Computed values

r2SCAN+rVV10 predicts that the band of the bend of OH bonded to Si (the highest in wavenumber of 3 such; one mode per cell) at the reacting site after the step O-H* + SiPh(OMe)3 → O-SiPh(OMe)2* + MeOH on α-cristobalite SiO2(101) with 4.9 single silanols per nm² (1.6 nm² cell) (remark: such values missed their lab check in r2SCAN+rVV10; the product may have lower forms) has a harmonic frequency ω of 1042 cm⁻¹ and a harmonic frequency of the deuterated isotopologue (D replacing H) of 781 cm⁻¹.